DFT results

[PBEsol+U+V] CaNb3O6 in Immm, No. 71, element: Nb: average linear-response Hubbard U = 4.11 eV, linear-response inter-site V averaged over the ligands = 1.09 eV, PBEsol+U+V d-orbital weight at the VBM = 75 %